Compound	Space group	System	Functional	Result
BaCuGe	P63/mmc	-	r2SCAN+rVV10, for the best-conducting or the mean polarisation	energy of the lowest plasmon for the best-conducting or the mean polarisation 2.79 eV
In3 Sb1 Te3	R3m	temperature: 300, bands: hse06, carriers: holes, doping: 19	phonons at Γ and the response to a field (r2SCAN+rVV10)	static permittivity, as AMSET was given it 14.3; polar phonon's effective energy 17 meV